According to ωB97X-D3(BJ), the gas-phase proton-transfer reaction GeH3OCH3 + CH3OH → GeH2(OCH3)2 + H2 has a Ge-H distance (reacting bond in the first reactant) of 1.54 Å, a Ge-H Mayer bond order (reacting bond in the first reactant) of 0.94, a Hirshfeld charge on the Ge in the first reactant of 0.38 e, a H-O distance (reacting bond in the second reactant) of 0.96 Å and a H-O Mayer bond order (reacting bond in the second reactant) of 0.98.
At the HSE06 on r2SCAN geometries level, an O atom (bonded to 3 In; 3.12 Å from the defect) at an O vacancy (charge 0; the missing O was bonded to 3 In and 1 Ga; nearest metals In at 1.7 Å, In at 2.0 Å, Ga at 2.4 Å, In at 2.7 Å and In at 3.6 Å) in amorphous InGaO_x (In/Ga = 3/1) (remark: such values missed their lab check; a learned potential made the glass) shows a quadrupole coupling C_Q of ¹⁷O of 5.34 MHz.
At the r2SCAN level, an O atom (bonded to 1 In, 1 Ga and 1 Zn; 3.58 Å from the defect) at an O vacancy (charge 0; the missing O was bonded to 2 In and 1 Ga; nearest metals In at 1.5 Å, In at 2.0 Å, Ga at 2.1 Å, Ga at 3.2 Å and Zn at 3.4 Å) in amorphous In-Ga-Zn oxide (In:Ga:Zn = 2:1:2) (remark: such values missed their lab check; a learned potential made the glass) shows a quadrupole coupling C_Q of ¹⁷O of -3.60 MHz and a field-gradient asymmetry η of 0.52.
At the HSE06 level, the point defect Os_Zn in ZnO (charge +1, spin 3/2, about Cs symmetry, nucleus: O with 4 Zn at 1.97 to 1.98 Å, 3.44 Å from the atom with the most spin) (remark: the ground state is unsure) shows a net p spin on the atom (in its PAW sphere) of 0.017 electrons.
According to r2SCAN+rVV10, the band of the bend of OH bonded to Si (mixed with the Si-O stretch of OH bonded to Si; motion of the slab's own bonds; 3 modes per cell) at the reacting site after the step O-SiMe3* + AlMe3 → O-AlMe2* + SiMe4 (earlier: SiMe3(NMe2) binds at O-H and loses NMe2 as HNMe2) on OH-terminated α-cristobalite SiO2(101) with 4.9 single Si-OH groups per nm² (1.6 nm² cell) (remark: the product may have lower forms) has a share of the named motion in the band of 51 %.
According to HSE06 ΔSCF on r2SCAN+rVV10 geometries, a C atom (in CH3; bonded to 3 H, and to Si of the surface) of reacted InMe3 (split into CH3In (on C and Si), CH3 (on Si) and CH3 (on C)) on bare 4H-SiC(11-20) (coverage 0.93 per nm²) (remark: not checked against measurements; other products may be lower) has a core-level C 1s binding-energy shift (relative to C bonded to 3 H and In in gaseous InMe3) of -0.69 eV.
According to PW6B95-D3(BJ)//ωB97X-D3(BJ), the exchange reaction HfCl4(g) + BBr3(g) → HfBrCl3(g) + BBr2Cl(g) (remark: not checked against measurements) has a transition-state enthalpy at 298 K (relative to the separated reactants, singlet path, step 1 of 2) of 6.9 kJ/mol.
According to PBEsol ΔSCF on HSE06 geometries, a Si atom (bonded to 4 O at 1.58 to 1.77 Å; 3.1 Å from the defect's centre; 5.5 Å into the amorphous SiO2 from the interface) at an O vacancy with added H (charge +3; 4.6 Å into the amorphous SiO2 from the interface) in a stack of a-SiO2 on a-InGaZnO4 (model 2) (remark: atoms' shifts narrowly missed their lab check; one small model of the interface; includes a wider rearrangement of the stack; atoms move off their sites; the passivant doesn't stay bonded at the defect; a final state kept from drawing electrons into an empty level; the frozen core made Si's shifts 12% too large in test molecules) has a core-level Si 2p binding-energy shift (relative to the same atom without the defect) of 2.33 eV, an initial-state part of the Si 2p shift (relative to the same atom without the defect) of 2.50 eV and a final-state (screening) part of the Si 2p shift (relative to the same atom without the defect) of -0.17 eV.